Computed values

Within DFT-r2SCAN, In₅SrV₃ [No. 73] is found to have a net magnetization of 0.02 Bohr magnetons per atom. AlB₂Ba₂F₁₄Li [No. 146] was studied in DFT-r2SCAN, where its net magnetization equals 0.00 Bohr magnetons per atom. Within r²SCAN+rVV10, GeMn₂Se₆Ta [No. 6] (remark: the magnetic order is undecided) is found to have a net magnetization of 0.11 Bohr magnetons per atom. Sr2AlS3 [P2] was studied in DFT-r2SCAN, where its net magnetization equals 0.00 Bohr magnetons per atom. Within r²SCAN+U, FeO₄V [No. 9] is found to have a net magnetization of 0.00 Bohr magnetons per atom. Within DFT-r2SCAN, IrNi₁₁ [No. 123] (remark: the magnetic order is undecided) is found to have a net magnetization of 0.73 Bohr magnetons per atom. MoNi₂Se₅ [No. 147] was studied in r²SCAN+rVV10, where its net magnetization equals 0.05 Bohr magnetons per atom. IrO₅Sc₂ [No. 9] was studied in DFT-HSE06, where its net magnetization equals 0.00 Bohr magnetons per atom. Bi₃MnRh [No. 65] was studied in r²SCAN+rVV10, where its net magnetization equals 0.00 Bohr magnetons per atom. As₄Ge₂MgZn [No. 82] was studied in r²SCAN+rVV10, where its net magnetization equals 0.00 Bohr magnetons per atom. Co₂GeO₅ [No. 2] was studied in r²SCAN+U, where its net magnetization equals 0.00 Bohr magnetons per atom. LaO₅SiSm [No. 19] was studied in DFT-r2SCAN (remark: 4f moments left out), where its net magnetization equals 0.00 Bohr magnetons per atom. AlMn₄Ti₄ [No. 148] was studied in DFT-r2SCAN (remark: the magnetic order is undecided), where its net magnetization equals 0.63 Bohr magnetons per atom. Within DFT-r2SCAN, AsGa₅Sc [No. 10] is found to have a net magnetization of 0.00 Bohr magnetons per atom. Within r²SCAN+rVV10, FTeV [No. 36] is found to have a net magnetization of 0.00 Bohr magnetons per atom. Cu₅FeO₁₃Rh₆ [No. 4] was studied in r²SCAN+U, where its net magnetization equals 0.00 Bohr magnetons per atom. Cd₂Mg₃O₅ [No. 166] was studied in DFT-r2SCAN, where its net magnetization equals 0.00 Bohr magnetons per atom. Within r²SCAN+U, Cd₄CuO₅ [No. 15] is found to have a net magnetization of 0.00 Bohr magnetons per atom. B₈ScTa₂Ti [No. 47] was studied in DFT-r2SCAN, where its net magnetization equals 0.00 Bohr magnetons per atom. Within DFT-r2SCAN, PmSn₃U [No. 12] (remark: 4f moments left out; the magnetic order is undecided) is found to have a net magnetization of 0.68 Bohr magnetons per atom. Ga₃O₆Sc [No. 10] was studied in DFT-r2SCAN, where its net magnetization equals 0.00 Bohr magnetons per atom. Within DFT-r2SCAN, AgF₄Li [No. 57] is found to have a net magnetization of 0.00 Bohr magnetons per atom. BaBiCs [No. 216] was studied in r²SCAN+rVV10, where its net magnetization equals 0.00 Bohr magnetons per atom. Zr2SiN4 [P63/mmc] was studied in DFT-r2SCAN, where its net magnetization equals 0.00 Bohr magnetons per atom.